## Pt3Ag2 in C2/m
DFT (PBEsol) results
remark: without LO-TO splitting
highest-frequency Γ mode without LO–TO splitting: 194 cm-1

## GaAlN2 in P3m1, (11-20) face, 6.3 Å thick film
HSE06@PBE results
electron affinity: 3.2 eV

## Cd2PCl, film, in (11-20) orientation,, ~9 Å thick, indexed on the ordered crystal's axes, outermost P replaced by As
DFT (PBE) results
VBM depth below vacuum: 5.1 eV

## GaAl3PSbAs2 in Pm
r2SCAN meta-GGA results
conduction-band effective mass: 0.14 m0

## Ta3NbC3 in R3m, N substituting for C (site 2 of 3), 1 in 12
vdW-DF-C09 results
remark: doubtful: it includes the strain energy of another functional's geometry
substitutional energy: -1.5 eV

## CdZn5O6 in P3m1, neutral O vacancy (site 1 of 6), 36-atom cell, from the pure elements
optB88-vdW results
remark: doubtful: it includes the strain energy of another functional's geometry
defect formation enthalpy ΔHf: 4.0 eV

## FeTe2, film, in (010) orientation,, ≈9 Å thick, Te → S substitution at the outermost Te sites
DFT (PBEsol) results
theoretical band gap: 0.0 eV

## GaAl2N3 in R3, V_N^× (site 1 of 4), 48-atom supercell, elemental reference states
DFT (PBE) results
defect formation enthalpy ΔHf: 6.1 eV

## ZrSnSe4 in P2/m
DFT-LDA results
density of states N(E) averaged over approximately EF ± 0.2 eV: 0.261 states/eV per atom

## Sc2AlN3 in I4/mmm, (001) face, 19.5 Å thick film
DFT (PBEsol) results
surface energy: 1.1 J/m²

## Pb2CGe in R3m
r2SCAN meta-GGA results
density of states N(E) averaged over approximately EF ± 0.4 eV: 0.245 states/eV per atom

## MoCr2Si6 in C222
DFT (PBE) results
a-axis length: 4.505 angstrom
lattice parameter b: 7.755 angstrom
lattice constant c: 6.440 angstrom

## MnZn4Se5 in R3m, (11-20) face, 4.1 Å thick film
r2SCAN meta-GGA results
VBM depth below vacuum: 5.7 eV

## monoclinic LaTaO4 in P21/c, (001) face, 7.6 Å thick film
DFT-LDA results
electron affinity: 1.9 eV

## CaHfO2F2 in R3m, V_Ca^×, 24-atom supercell, elemental reference states
DFT-LDA results
remark: doubtful
defect formation enthalpy ΔHf: 11.1 eV

## rutile HfO2 in P42/mnm, (100) surface, 12.0 Å film
r2SCAN meta-GGA results
remark: doubtful: it includes the strain energy of another functional's geometry
surface energy: 1.5 J/m²